## (101)-oriented alpha-cristobalite SiO2 with 4.9 Q3 Si-OH surface sites per nm², gain peak (mostly the O-H stretch of OH bonded to Hf) in the infrared difference spectrum (after less before, reacting groups only, field normal to the surface, 20 cm-1 line width) of the step Hf-O-H* + SiH(NMe2)3 → Hf-O-SiH(NMe2)2* + HNMe2 (earlier: HfCl4 binds at O-H and loses Cl as HCl, then H2O replaces the grafted group's Cl with OH, releasing HCl (three times)), 1.6 nm² cell
r²SCAN+rVV10 results
remark: not checked against measurements; the product may have lower forms
IR band strength gained per cell, quoted for a single line with the same peak height: 8.7 km/mol